Calculated properties

1. amorphous In-Zn-O with In:Zn = 1:3, Zn atom (bonded to 4 O; 3.10 Å from the defect) at an O vacancy (charge 0; the missing O was bonded to 3 In and 1 Zn; nearest metals In at 2.0 Å, In at 2.0 Å, In at 2.7 Å, Zn at 2.7 Å and Zn at 2.9 Å): DFT-r2SCAN (remark: such values missed their lab check; a learned potential made the glass; it may ionize in a larger cell) ⁶⁷Zn quadrupole coupling C_Q (eQV_zz/h) -15.7 MHz, asymmetry η_Q of the quadrupole coupling tensor 0.29
2. amorphous Ga-Zn-O with Ga:Zn = 2:1, Zn atom (bonded to 4 O at 1.90 to 2.08 Å), quenched, defect-free, sample ID 1: DFT-r2SCAN (remark: such values missed their lab check; a learned potential made the glass) ⁶⁷Zn quadrupole coupling C_Q (eQV_zz/h) -16.0 MHz, asymmetry η_Q of the quadrupole coupling tensor 0.65
3. a-InGaZnO4 (cooling rate 3 K/ps), Zn atom (bonded to 4 O at 1.88 to 2.22 Å), quenched, defect-free, sample ID 2: r2SCAN with semicore states (remark: such values missed their lab check; a learned potential made the glass) ⁶⁷Zn quadrupole coupling C_Q (eQV_zz/h) 32.9 MHz
4. In-Ga-Zn oxide (amorphous, 1:3:6 metal atomic ratio), Zn atom (bonded to 4 O at 1.92 to 2.09 Å), quenched, defect-free, sample ID 3: DFT-r2SCAN (remark: such values missed their lab check; a learned potential made the glass) ⁶⁷Zn quadrupole coupling C_Q (eQV_zz/h) -24.3 MHz, asymmetry η_Q of the quadrupole coupling tensor 0.60
5. amorphous Ga-Zn-O with Ga:Zn = 1:1, Zn atom (bonded to 4 O at 1.92 to 2.02 Å), quenched, defect-free, sample ID 1: HSE06 on r2SCAN geometries (remark: such values missed their lab check; a learned potential made the glass) ⁶⁷Zn quadrupole coupling C_Q (eQV_zz/h) 11.2 MHz
6. amorphous In-Ga-Zn oxide (In:Ga:Zn = 4:2:3), Zn atom (bonded to 3 O; to 4 O without the defect; 1.92 Å from the defect) at an O vacancy (charge 0; the missing O was bonded to 1 In, 1 Ga and 2 Zn; nearest metals Ga at 1.7 Å, Zn at 1.9 Å, Zn at 2.0 Å, In at 2.9 Å and Ga at 3.2 Å): DFT-r2SCAN (remark: such values missed their lab check; a learned potential made the glass) ⁶⁷Zn quadrupole coupling C_Q (eQV_zz/h) 27.4 MHz, asymmetry η_Q of the quadrupole coupling tensor 0.48
7. amorphous In-Ga-Zn oxide (In:Ga:Zn = 1:3:2), Zn atom (bonded to 4 O; 3.88 Å from the defect) at an O vacancy holding two H (charge +2; as one H on metal and a hydroxyl; the missing O was bonded to 1 Ga and 3 Zn; nearest metals Ga at 1.7 Å, Zn at 2.1 Å, Zn at 2.2 Å, Zn at 2.7 Å and Ga at 3.0 Å): HSE06 on r2SCAN geometries (remark: such values missed their lab check; a learned potential made the glass; includes a lasting rearrangement of the glass) ⁶⁷Zn quadrupole coupling C_Q (eQV_zz/h) -28.3 MHz
8. amorphous In-Ga-Zn oxide (In:Ga:Zn = 1:2:1), Zn atom (neighbours O at 1.94, 1.94 and 1.96 Å; H at 1.74 Å; nearest metal Zn at 3.14 Å; 1.74 Å from the defect) at an O vacancy holding one H (charge +1; as H on metal; the missing O was bonded to 1 In, 2 Ga and 1 Zn; nearest metals Zn at 1.9 Å, In at 2.0 Å, Ga at 2.4 Å, Ga at 2.9 Å and Ga at 3.2 Å): LAK on r2SCAN geometries (remark: such values missed their lab check; a learned potential made the glass; includes a lasting rearrangement of the glass) ⁶⁷Zn quadrupole coupling C_Q (eQV_zz/h) 17.7 MHz, asymmetry η_Q of the quadrupole coupling tensor 0.47
9. amorphous In-Ga-Zn oxide (In:Ga:Zn = 2:1:2), Zn atom (bonded to 4 O at 1.92 to 2.06 Å), defect-free, quenched sample 3: DFT-r2SCAN (remark: such values missed their lab check; a learned potential made the glass) ⁶⁷Zn quadrupole coupling C_Q (eQV_zz/h) 19.7 MHz, asymmetry η_Q of the quadrupole coupling tensor 0.84
10. In-Ga-Zn oxide (amorphous, 3:1:1 metal atomic ratio), Zn atom (bonded to 5 O; 3.12 Å from the defect) at interstitial H (charge -1; as a hydroxyl; nearest metals In at 2.7 Å, In at 2.8 Å, In at 2.9 Å, In at 3.0 Å and Zn at 3.1 Å): DFT-r2SCAN (remark: such values missed their lab check; a learned potential made the glass; metals trap two of the electrons, and in HSE06 such forms are almost never as stable as charge +1; includes a lasting rearrangement of the glass) ⁶⁷Zn quadrupole coupling C_Q (eQV_zz/h) 18.1 MHz, asymmetry η_Q of the quadrupole coupling tensor 0.62
11. In-Ga-Zn oxide (amorphous, 4:1:1 metal atomic ratio), Zn atom (bonded to 4 O at 1.92 to 2.15 Å), quenched, defect-free, sample ID 2: HSE06 on r2SCAN geometries (remark: such values missed their lab check; a learned potential made the glass; the sign means little, as η is near 1) ⁶⁷Zn quadrupole coupling C_Q (eQV_zz/h) -16.3 MHz
12. amorphous In-Zn-O with In:Zn = 1:5, Zn atom (neighbours O at 1.96, 2.02 and 2.03 Å; H at 1.66 Å; nearest metal Zn at 2.83 Å; 1.66 Å from the defect) at an O vacancy holding one H (charge +1; as H on metal; the missing O was bonded to 4 Zn; nearest metals Zn at 2.0 Å, Zn at 2.1 Å, Zn at 2.2 Å, Zn at 2.6 Å and Zn at 3.6 Å): DFT-r2SCAN (remark: such values missed their lab check; a learned potential made the glass; includes a lasting rearrangement of the glass) ⁶⁷Zn quadrupole coupling C_Q (eQV_zz/h) -18.7 MHz, asymmetry η_Q of the quadrupole coupling tensor 0.89
13. amorphous In-Zn-O with In:Zn = 1:2, Zn atom (bonded to 4 O; 3.32 Å from the defect) at an O vacancy holding one H (charge -1; as H on metal; the missing O was bonded to 1 In and 2 Zn; nearest metals Zn at 1.8 Å, Zn at 2.0 Å, In at 2.2 Å, In at 3.2 Å and Zn at 3.3 Å): DFT-r2SCAN (remark: such values missed their lab check; a learned potential made the glass; it may ionize in a larger cell; metals trap two of the electrons, and in HSE06 such forms are almost never as stable as charge +1) ⁶⁷Zn quadrupole coupling C_Q (eQV_zz/h) 25.8 MHz, asymmetry η_Q of the quadrupole coupling tensor 0.61
14. In-Ga-Zn oxide (amorphous, 5:1:6 metal atomic ratio), Zn atom (bonded to 4 O; 3.00 Å from the defect) at interstitial H (charge -1; as H on metal; nearest metals Zn at 1.7 Å, In at 2.0 Å, In at 2.6 Å, Zn at 3.0 Å and Ga at 3.1 Å): LAK on r2SCAN geometries (remark: such values missed their lab check; a learned potential made the glass; usually not the lowest form at this charge) ⁶⁷Zn quadrupole coupling C_Q (eQV_zz/h) -17.4 MHz
15. In-Ga-Zn oxide (amorphous, 1:1:2 metal atomic ratio), Zn atom (bonded to 4 O and 1 H; to 4 O without the defect; 2.20 Å from the defect) at interstitial H (charge -1; as H on metal; nearest metals In at 1.8 Å, In at 1.9 Å, Zn at 2.2 Å, Zn at 2.9 Å and Zn at 3.2 Å): HSE06 on r2SCAN geometries (remark: such values missed their lab check; a learned potential made the glass; usually not the lowest form at this charge; includes a lasting rearrangement of the glass) ⁶⁷Zn quadrupole coupling C_Q (eQV_zz/h) -18.2 MHz
16. In-Ga-Zn oxide (amorphous, 2:1:1 metal atomic ratio), Zn atom (bonded to 4 O; 3.83 Å from the defect) at interstitial H (charge -1; as a hydroxyl; nearest metals In at 2.6 Å, In at 2.7 Å, Zn at 2.8 Å, Ga at 2.8 Å and Zn at 3.2 Å): DFT-r2SCAN (remark: such values missed their lab check; a learned potential made the glass; it may ionize in a larger cell; metals trap two of the electrons, and in HSE06 such forms are almost never as stable as charge +1) ⁶⁷Zn quadrupole coupling C_Q (eQV_zz/h) 24.2 MHz, asymmetry η_Q of the quadrupole coupling tensor 0.28
17. In-Ga-Zn oxide (amorphous, 5:1:3 metal atomic ratio), Zn atom (bonded to 4 O at 1.87 to 2.08 Å), quenched, defect-free, sample ID 2: LAK on r2SCAN geometries (remark: such values missed their lab check; a learned potential made the glass) ⁶⁷Zn quadrupole coupling C_Q (eQV_zz/h) -22.7 MHz
18. amorphous In-Ga-Zn oxide (In:Ga:Zn = 1:1:4), Zn atom (bonded to 4 O at 1.94 to 2.00 Å), defect-free, quenched sample 1: LAK on r2SCAN geometries (remark: such values missed their lab check; a learned potential made the glass) ⁶⁷Zn quadrupole coupling C_Q (eQV_zz/h) 10.8 MHz
19. amorphous In-Zn-O with In:Zn = 1:1, Zn atom (bonded to 4 O at 1.95 to 2.12 Å), quenched, defect-free, sample ID 1: r2SCAN with semicore states (remark: such values missed their lab check; a learned potential made the glass; the sign means little, as η is near 1) ⁶⁷Zn quadrupole coupling C_Q (eQV_zz/h) 19.6 MHz
20. amorphous Ga-Zn-O with Ga:Zn = 1:5, Zn atom (bonded to 4 O; 3.57 Å from the defect) at interstitial H (charge -1; as H on metal; nearest metals Zn at 1.7 Å, Zn at 2.0 Å, Zn at 2.2 Å, Zn at 3.0 Å and Ga at 3.2 Å): LAK on r2SCAN geometries (remark: such values missed their lab check; a learned potential made the glass; usually not the lowest form at this charge; the sign means little, as η is near 1) ⁶⁷Zn quadrupole coupling C_Q (eQV_zz/h) -13.7 MHz
21. In-Ga-Zn oxide (amorphous, 3:1:2 metal atomic ratio), Zn atom (bonded to 4 O at 1.94 to 2.08 Å), quenched, defect-free, sample ID 1: LAK on r2SCAN geometries (remark: such values missed their lab check; a learned potential made the glass) ⁶⁷Zn quadrupole coupling C_Q (eQV_zz/h) 17.6 MHz
22. In-Ga-Zn oxide (amorphous, 2:1:3 metal atomic ratio), Zn atom (bonded to 4 O; to 3 O without the defect; 2.38 Å from the defect) at interstitial H (charge -1; as a hydroxyl; nearest metals Zn at 2.4 Å, Ga at 2.5 Å, In at 2.7 Å, In at 2.7 Å and In at 2.7 Å): LAK on r2SCAN geometries (remark: such values missed their lab check; a learned potential made the glass; metals trap two of the electrons, and in HSE06 such forms are almost never as stable as charge +1; includes a lasting rearrangement of the glass) ⁶⁷Zn quadrupole coupling C_Q (eQV_zz/h) -13.1 MHz
23. amorphous In-Ga-Zn oxide (In:Ga:Zn = 10:1:1), Zn atom (neighbours O at 1.91, 1.96, 2.02 and 2.08 Å; nearest metal In at 3.06 Å; 2.66 Å from the defect) at interstitial H (charge +1; as a hydroxyl; nearest metals In at 2.5 Å, In at 2.7 Å, Zn at 2.7 Å, In at 2.9 Å and In at 3.1 Å): DFT-r2SCAN (remark: such values missed their lab check; a learned potential made the glass) ⁶⁷Zn quadrupole coupling C_Q (eQV_zz/h) 36.2 MHz, asymmetry η_Q of the quadrupole coupling tensor 0.65
24. amorphous Ga-Zn oxide (Ga:Zn = 1:2), Zn atom (bonded to 4 O at 1.91 to 2.06 Å), defect-free, quenched sample 1: HSE06 on r2SCAN geometries (remark: such values missed their lab check; a learned potential made the glass) ⁶⁷Zn quadrupole coupling C_Q (eQV_zz/h) 23.4 MHz